Calculated properties

crystal; symmetry; functional; volume [Å³/atom]
Ba4CoZnAs4; P-1; r2SCAN; 30.4